Calculated properties

PET-OMAD-S (machine-learned potential) gives rhombohedral Pb3SnTe5Zn (R3m) (remark: without LO-TO splitting) a highest zone-center phonon frequency of 136 cm-1.

In experiments on unstrained CdS (P63mc), the density is 4.82 g/cm³ (300 K). hybrid DFT (HSE06) gives rock-salt CdS (uniaxial strain ∥ [001]: +3%) a density of 5.838 g/cm³, a mean distance to the nearest neighbour of 2.705 Å, a shortest distance from S to its first shell of neighbours of 2.705 Å, a longest distance from S to its first shell of neighbours of 2.808 Å and a mean transverse strain of -0.798 %.

DFT (r2SCAN) gives tetragonal CdCuGa2La (I-4m2) a density of states within about 0.2 eV of the Fermi level of 0.372 states/eV per atom, a Drude plasma energy (mean over directions) of 5.411 eV, a Drude plasma energy (in the basal plane) of 5.031 eV, a Drude plasma energy (along c) of 6.100 eV, a resistivity times mean free path, ρλ (mean over directions) of 14.03 10⁻¹⁶ Ω m² and a resistivity times mean free path, ρλ (in the basal plane) of 16.11 10⁻¹⁶ Ω m².

SOGGA11 predicts that orthorhombic Pt3Sc2Ta (Immm) has a volume of 18.6 Å³/atom.

DFT (PBEsol) gives orthorhombic GeLaNi4 (Cmmm) a volume of 14.3 Å³/atom.

r²SCAN+D3(BJ)+SOC gives rhombohedral As2In3 (R-3m) a volume of 23.8 Å³/atom.

DFT (PBEsol) predicts that tetragonal Ga2HgSc3 (P4/mmm) has a formation energy of -0.61 eV/atom.

r²SCAN+D3(BJ) gives monoclinic O4Ru (C2/c) (remark: without LO-TO splitting) a highest zone-center phonon frequency of 992 cm-1.